formula  symmetry  case  theory  remark  result
Si3CGe2  Imm2  (100) face, d_slab = 7.2 Å  DFT-PBEsol  -  N(E) within ~0.2 eV of EF 0.139 states/eV per atom
HfTiSi2  P21/m  (010) face, d_slab = 7.3 Å  DFT (LDA)  -  N(E) within ~0.2 eV of EF 0.581 states/eV per atom
TiNi2AuZn2  P4mm  -  optB88-vdW  -  N(E) within ~0.2 eV of EF 0.763 states/eV per atom
TiWGe  P-62m  -  DFT-PBE  -  N(E) within ~0.2 eV of EF 0.875 states/eV per atom
LuOs2Si2  I4/mmm  (100) face, d_slab = 8.2 Å  DFT-PBEsol  -  N(E) within ~0.2 eV of EF 0.851 states/eV per atom
Fe3Ge  Pm-3m  (111) face, d_slab = 4.1 Å  DFT (LDA)  -  N(E) within ~0.2 eV of EF 1.149 states/eV per atom; electron spin polarization in an energy window around EF -75.09 %; largest single-site spin moment (m_max) 2.479 μB
CaBe2Ge2  P4/nmm  (100) surface, 10.1 Å film  r2SCAN+D3(BJ)  -  N(E) within ~0.2 eV of EF 0.337 states/eV per atom
IrAl3  C2/m  (010) surface, 4.4 Å film  DFT-PBEsol  -  N(E) within ~0.2 eV of EF 0.726 states/eV per atom
CuO  P42/mmc  -  DFT-PBE  -  N(E) within ~0.2 eV of EF 0.563 states/eV per atom; Fermi-surface average of vF 2.926 10⁵ m/s
NiAs-type CrTe  -  (10-10) face, d_slab = 3.6 Å  DFT-PBEsol  -  N(E) within ~0.2 eV of EF 0.362 states/eV per atom; electron spin polarization in an energy window around EF 99.77 %; largest single-site spin moment (m_max) 4.379 μB
Pt  Fm-3m  (001) face, d_slab = 17.6 Å  DFT-PBE  -  N(E) within ~0.2 eV of EF 1.840 states/eV per atom
Hf2CN  P-3m1  -  DFT (r2SCAN)  -  N(E) within ~0.2 eV of EF 0.255 states/eV per atom; Fermi-surface average of vF 6.093 10⁵ m/s
NbMoSe4  Cm  -  DFT (LDA)  -  N(E) within ~0.2 eV of EF 0.600 states/eV per atom
B2 AuZn  Pm-3m  (110) face, d_slab = 9.0 Å  DFT-PBE  -  N(E) within ~0.2 eV of EF 0.252 states/eV per atom
Ni3Ga  Pm-3m  -  DFT-PBE  -  N(E) within ~0.2 eV of EF 0.917 states/eV per atom; Fermi-surface average of vF 2.349 10⁵ m/s; electron spin polarization in an energy window around EF -47.57 %; largest single-site spin moment (m_max) 0.275 μB
CeNi2GaAs  I4mm  (100) face, d_slab = 8.1 Å  DFT (r2SCAN)  doubtful  N(E) within ~0.2 eV of EF 1.386 states/eV per atom
hcp Cu  P63/mmc  (0001) face, d_slab = 4.1 Å  DFT (LDA)  -  N(E) within ~0.2 eV of EF 0.293 states/eV per atom
RhCo2  Immm  -  DFT-PBE  -  N(E) within ~0.2 eV of EF 1.370 states/eV per atom; Fermi-surface average of vF 2.919 10⁵ m/s; electron spin polarization in an energy window around EF -48.91 %; largest single-site spin moment (m_max) 1.807 μB
In  -  (001)-oriented film, thickness: approx. 7 Å  DFT (LDA)  -  N(E) within ~0.2 eV of EF 0.561 states/eV per atom
full-Heusler Co2FeAl  -  (110) face, d_slab = 8.0 Å  DFT-PBEsol  -  N(E) within ~0.2 eV of EF 0.698 states/eV per atom; electron spin polarization in an energy window around EF -25.24 %; largest single-site spin moment (m_max) 2.698 μB
WSi2  -  (001)-oriented film, ca. 12 Å thick, outermost silicon exchanged for arsenic  SCAN  -  N(E) within ~0.2 eV of EF 0.679 states/eV per atom
HfW  Cmmm  -  DFT-PBEsol  -  N(E) within ~0.2 eV of EF 1.188 states/eV per atom; Fermi-surface average of vF 4.984 10⁵ m/s
rutile IrO2  -  (100) face, d_slab = 6.8 Å  DFT-PBEsol  -  N(E) within ~0.2 eV of EF 0.809 states/eV per atom
Ag2CuAl2  -  (001)-oriented film, ~9 Å thick ({110} of the parent tetragonal lattice)  DFT-PBEsol  -  N(E) within ~0.2 eV of EF 0.313 states/eV per atom
Ca2In  Pnma  (010) face, d_slab = 10.6 Å  DFT-PBEsol  doubtful  N(E) within ~0.2 eV of EF 0.890 states/eV per atom
Ru3Ag  P4/mmm  (110) face, d_slab = 7.6 Å  DFT-PBE  doubtful  N(E) within ~0.2 eV of EF 1.059 states/eV per atom
AlWRu  P3m1  (11-20) face, d_slab = 7.1 Å  DFT-PBEsol  -  N(E) within ~0.2 eV of EF 0.835 states/eV per atom
HfZrCN  P3m1  (11-20) surface, 4.8 Å film  DFT-PBE  -  N(E) within ~0.2 eV of EF 0.581 states/eV per atom
Al  -  (11-20)-oriented film, thickness: approx. 10 Å  RPBE  -  N(E) within ~0.2 eV of EF 0.499 states/eV per atom
PtTe  R-3m  (11-20) surface, 7.9 Å film  DFT-PBE  -  N(E) within ~0.2 eV of EF 0.488 states/eV per atom
Ru3Ga  I4/mmm  -  DFT (LDA)  -  N(E) within ~0.2 eV of EF 1.183 states/eV per atom; Fermi-surface average of vF 3.484 10⁵ m/s
Be3Ni  I4/mmm  (100) face, d_slab = 4.7 Å  DFT-PBE  -  N(E) within ~0.2 eV of EF 0.394 states/eV per atom